Simulation summary

PBEsol run on ZrMoN2 [P-6m2] finished: elastic constant C13 = 130.9 GPa, elastic constant C33 = 540.0 GPa, elastic constant C44 = 81.33 GPa, Poisson's ratio (Hill average) = 0.373, longitudinal speed of sound in a polycrystal = 6.961 km/s, transverse speed of sound in a polycrystal = 3.131 km/s